Compound & System & Theory & Remark & Result \\
\hline
low-density amorphous structure of InGaZnO$_{4}$ at 5.24 grams per cubic centimetre & Ga atom (neighbours O at 1.80, 1.86 and 1.87 Å; nearest metal Zn at 2.66 Å; 2.66 Å from the defect) with the most spin in its sphere at an O vacancy holding one H (charge 0; as H on metal; the missing O was bonded to 2 In and 2 Zn; nearest metals In at 2.0 Å, Zn at 2.2 Å, Zn at 2.2 Å, In at 2.2 Å and Ga at 2.7 Å) & LAK on r²SCAN geometries & a learned potential made the glass; it may ionize in a larger cell; this form is never the stable one in HSE06 & s-projected atomic spin population (PAW sphere) 0.082 electrons; p-orbital spin population in the atom's PAW sphere 0.096 electrons; net spin of d character in the atom's projector augmented-wave sphere 0.015 electrons \\
amorphous InGaZnO_x (In/Ga/Zn molar ratio 1/4/1) & O atom (neighbours Ga at 1.83 Å (which has 4 O), Zn at 1.98 Å (5 O), In at 2.12 Å (5 O); 3.23 Å from the defect) at an O vacancy holding one H (charge 0; as H on metal; the missing O was bonded to 1 In, 1 Ga and 1 Zn; nearest metals In at 1.9 Å, Ga at 1.9 Å, Zn at 2.3 Å, Ga at 3.5 Å and Ga at 3.7 Å) & HSE06 on r²SCAN geometries & a learned potential made the glass; it may ionize in a larger cell; this form is never the stable one in HSE06 & s-projected atomic spin population (PAW sphere) 0.008 electrons; p-orbital spin population in the atom's PAW sphere 0.035 electrons \\